DFT results

| Formula | Space group | System | Method | Remark | Calculated E$_{gap}$ [eV] | experimental value |
|---|---|---|---|---|---|---|
| PdIn | No. 12 | (100) slab, slab thickness = 12.2 Å | HISS | - | 0.00 | bulk PdIn (B2, Pm-3m): band gap 0 eV (a metal, no gap) |
| Cs$_2$RbMnO$_4$ | No. 44 | (100) slab, slab thickness = 9.4 Å | HISS | - | 3.63 | - |
| Ir$_7$Rh$_3$ | No. 12 | (010) slab, slab thickness = 7.6 Å | HSE03 | - | 0.00 | - |
| Ir$_3$Sn$_4$ | No. 166 | (10$\bar{1}$1) slab, slab thickness = 10.7 Å | HISS | - | 0.00 | - |
| CuPt-ordered In$_{0.5}$Ga$_{0.5}$Sb | - | (11$\bar{2}$0) slab, slab thickness = 4.5 Å | r2SCAN meta-GGA | - | 1.26 | bulk In0.5Ga0.5Sb (alloy, F-43m): band gap 0.43 eV |
| Mg$_2$TaN$_3$ | No. 15 | - | DFT (PBEsol) | - | 1.57 | - |
| CaGa$_3$Al | No. 107 | - | DFT (PBEsol) | - | 0.00 | - |
| AuAg$_5$ | No. 123 | (101) slab, slab thickness = 11.2 Å | HSE06 hybrid DFT | - | 0.00 | - |
| TlInCl6 | C2 | - | DD-r2SCANH | - | 5.01 | - |
| tetragonal strontium iron rhenium oxide | - | (100) slab, slab thickness = 8.3 Å | HSE06 hybrid DFT | doubtful | 1.08 | - |
| CaMgAu$_2$ | No. 166 | (11$\bar{2}$0) slab, slab thickness = 7.0 Å | HSEsol | - | 0.00 | - |
| RhCo$_3$ | No. 221 | (311) slab, slab thickness = 4.3 Å | BLYP | - | 0.00 | - |
| ceria (ceric oxide) | No. 225 | - | HISS | - | 4.28 | band gap 3.19 eV |
| NbO$_2$ (niobium(IV) oxide) | No. 62 | - | HSE06 hybrid DFT | - | 0.00 | NbO2 (I41/a): band gap 0.88 eV |
| PdPtS$_4$ | No. 43 | - | PBEsol+DMFT | - | 0.00 | - |
| LaAuAs | No. 194 | (11$\bar{2}$0) slab, slab thickness = 4.4 Å | N12 | - | 0.00 | - |
| BaSr3SeTe3 | Amm2 | - | HSEsol | - | 2.37 | - |
| Ti$_4$SnC$_2$Se | No. 187 | (11$\bar{2}$0) slab, slab thickness = 6.4 Å | HSE06 hybrid DFT | - | 0.00 | - |
| Ca$_2$VIr$_3$ | No. 194 | (10$\bar{1}$0) slab, slab thickness = 14.2 Å | r2SCAN meta-GGA | - | 0.00 | - |
| SnSe (stannous selenide) | No. 139 | (110) slab, slab thickness = 6.0 Å | mBEEF | - | 0.51 | bulk SnSe (Pnma): band gap 0.9 eV (indirect) |
| FeIr$_2$Ni$_8$ | No. 12 | (001) slab, slab thickness = 10.9 Å | HISS | - | 0.00 | - |
| HfTa$_2$Al$_2$ | No. 127 | - | HISS | - | 0.00 | - |
| Sr$_2$MgSn | No. 225 | (110) slab, slab thickness = 11.3 Å | HSE06 hybrid DFT | - | 0.00 | - |
| Fe$_3$In | No. 194 | (0001) slab, slab thickness = 8.4 Å | WC | - | 0.00 | - |